DFT results

Compound & Space group & System & Method & Remark & Result \\
\hline
gas-phase silylation SiHCl3 + SiHCl3 → Si2Cl6 + H2 & - & - & ωB97X-D3(BJ) & - & entropy change of the reaction at 298 K and 1 bar -52.5 J/(mol K); ΔZPE_rxn -16.3 kJ mol⁻¹ \\
clean α-Al$_2$O$_3$(0001) surface & - & etch step CCl4(g) → CCl3 (near the surface, with no covalent bond to it) + Cl (on 1 Al), where the CCl3 is held as a cation (CCl4 breaking its C-Cl bond), lateral cell area of 1.37 nm² & RPBE//r2SCAN+rVV10 & not checked against measurements & E$_{ads}$ of the reactant prior to reaction (more negative = stronger binding) 0.12 eV \\
BH$_2$N(CH$_3$)$_2$/Mo(110) adsorption system & - & - & optB88-vdW//rev-vdW-DF2 & the same calculation in rev-vdW-DF2 missed its lab check & adsorption energy E$_{ads}$ (negative = bound) -2.39 eV; formation energy (gas-phase reference states: BH$_3$, NH$_3$, CH$_4$, H$_2$) -2.19 eV \\
monoclinic YAl$_3$N$_4$ & Cm & Mg atom occupying an Y lattice site, alloy with an ordered atomic arrangement & r2SCAN & - & Bader charge of the Mg atom in charge state +1 1.67 e; Bader charge of the Mg atom in charge state 0 1.68 e; Bader charge of the Mg atom in charge state -1 1.69 e \\